formula, symmetry, method, result
Ru₃IrTe₈, P2/m, r²SCAN, modulus of rigidity 65 GPa; Young's modulus 165 GPa
Hf2Te7, P21/m, r2SCAN+D4, calculated band-gap energy 0.22 eV